Ge3Si3N8 (space group P-6), neutral F interstitial, 28-atom cell
functional: DSH
remark: doubtful: the run may have ended in a false, metastable or unconverged electronic or spin state
theoretical largest energy gap near the Fermi level: 4.706 eV
theoretical occupied-unoccupied gap: 0.000 eV
net μ_spin per cell: 0.000 μB
max. atomic spin moment m_s: 0.001 μB

open-framework Si (Si24), Cl_Si (site 1 of 3), 1 in 60
functional: HSE06
ΔE_sub: 2.46 eV